Calculated properties

r2SCAN predicts that rhombohedral cadmium sulfide CdS in R3m, rhombohedral (at p = 1.5 GPa) has a mh* (harmonic average over directions) of 0.382 m0. In experiments on CdS (P63mc) at ambient pressure, the hole mass is 0.8 m_e (density-of-states). r2SCAN predicts that monoclinic Nb-V compound Nb10V in C2/m, monoclinic has an average of the 8 shortest interatomic distances from the V site of 2.808 angstrom.